We ran anisotropic Eliashberg theory in PBEsol on BaAg2Tl (Pmma) and found that its critical temperature within the anisotropic Migdal–Eliashberg formalism is 0.6 K.

Measurements on Ga2O3 (R-3c) find a density of 6.44 g/cm³ (alpha). Measurements on Ga2O3 (C2/m) find a cohesive energy of 4.94 eV per atom (heats of formation). When alpha-Ga2O3 (R-3c) is calculated with r²SCAN, the mass density is 6.46 g/cm^3 and the cohesive energy of the solid is 4.91 eV per atom.

We ran r2SCAN, averaged at 300 K on BiNbO4 (C2/c) and found that its mean hole effective mass m_h* is 0.89 m_e.

We ran GGA-PBEsol on BaRhPbBi (Cmcm) and found that its Allen–Dynes logarithmic average frequency is 5.9 meV, its London penetration depth λ_L in the clean limit is 77 nm, its clean-limit coherence length is 577 nm and its λ × mean-squared phonon energy is 42 meV².

When Be2GeO4 (R-3) is calculated with r²SCAN, the clamped-ion dielectric permittivity ε(∞) is 2.98, the frequency of the lowest-lying optic mode at the zone centre is 126 1/cm and the highest Γ-point phonon frequency including LO–TO splitting is 1007 1/cm.

When LiBeAs (P4/nmm) is calculated with HSE, the calculated E_g^dir is 1.92 eV.

When Zr3Ge2 (P4/mbm) is calculated with r²SCAN, the enthalpy of formation is -0.90 eV per atom.

When KGe2Br5 (I4/mcm) is calculated with r2SCAN+rVV10, the volume per atom is 29.4 Å3/atom.